We ran ωB97X-D3(BJ) on gaseous BI2⁺ (singlet, cation of: boron diiodide) and found that its B–I distance (center to ligand) is 1.962 Å and its I–B–I angle is 180 deg.

When an intermediate in the gas-phase formation of CuH and BH2I from CuI and BH3 via ligand exchange (2S+1 = 1, bonds present: old and new, off-path structure) is calculated with ωB97X-D3(BJ), the d(B–I) for the bond formed by the reaction is 2.50 Å and the B-I MBO (bond formed on reaction) is 0.59.